{"compound": "Nb3TiC2Sn2", "space_group": "P3m1", "method": "TM", "near-Fermi-level density of states (DOS, window half-width ≈ 0.2 eV) [states/eV per atom]": 0.519}
{"compound": "SrNiCuZn", "space_group": "R3m", "method": "r²SCAN", "near-Fermi-level density of states (DOS, window half-width ≈ 0.2 eV) [states/eV per atom]": 0.488, "Fermi-surface average of vF [10⁵ m/s]": 5.170}
{"compound": "tetragonal SrPb2SnO (strontium lead tin oxide)", "space_group": "P4/mmm, tetragonal", "system": "same cell size and shape as Ba2SrSnO", "method": "vdW-DF-cx", "remark": "doubtful", "near-Fermi-level density of states (DOS, window half-width ≈ 0.2 eV) [states/eV per atom]": 0.272}
{"compound": "monoclinic CsSrSb2As2", "space_group": "Pm, monoclinic", "method": "TM", "near-Fermi-level density of states (DOS, window half-width ≈ 0.2 eV) [states/eV per atom]": 0.320}
{"compound": "hexagonal Mg-Ag compound MgAg3", "space_group": "P63/mmc, hexagonal", "system": "same cell size and shape as PdAg3", "method": "HSE06", "near-Fermi-level density of states (DOS, window half-width ≈ 0.2 eV) [states/eV per atom]": 0.186}
{"compound": "hexagonal Co3Si (cobalt silicide)", "space_group": "P63/mmc, hexagonal", "method": "TM", "near-Fermi-level density of states (DOS, window half-width ≈ 0.2 eV) [states/eV per atom]": 0.962}
{"compound": "tetragonal La2NBi", "space_group": "P4/nmm, tetragonal", "method": "PBEsol", "near-Fermi-level density of states (DOS, window half-width ≈ 0.2 eV) [states/eV per atom]": 0.142}
{"compound": "tetragonal Nb-Mo-Zn compound Nb2MoZn", "space_group": "P4/mmm, tetragonal", "method": "HSE06", "near-Fermi-level density of states (DOS, window half-width ≈ 0.2 eV) [states/eV per atom]": 0.321}